Computed values

ZrWC2 (11-20) [P-6m2], 9.3 Å thick film by GGA-PBE -> electron work function 3.83 eV
WMo (001) [Imma], 4.4 Å thick film by GGA-PBEsol -> electron work function 4.56 eV